r²SCAN+U run on ZnCr(BO3)2 (R-3, no. 148) finished: fully spin-polarised energy range at the top of the valence band = 0.38 eV, opposite-spin conduction band edge above the CBM = 2.25 eV